Formula  Symmetry  Case  lab value  Method  Calculated bandgap energy [eV]
Au2Zn  Cmc2_1  fixed Au2Al cell  -  HSE06  0.0
BiInO3  R3c  -  -  HSE06  4.3
Ti2Pt2GeSi  P-4m2  +1.2% (001) biaxial strain  -  HSE06  1.6
B1 ZrN  -  -0.8% (110) biaxial strain  unstrained ZrN (NaCl type, Fm-3m): band gap = 0 eV (a metal, no gap)  OFR2  0.0